1. Cu2SnS3, (010) film, about 11 Å thick (on the ordered crystal's own axes), with Se for the outermost S: r²SCAN ionization potential 4.59 eV
2. AlBN2 in Pc, (010) surface, 11.3 Å film: GGA-PBEsol ionization potential 5.03 eV